Simulation summary

At the r²SCAN level, AlSiP (R3m) (+0.75% biaxial strain in the (11-20) plane) shows a computed Eg (direct) of 2.213 eV.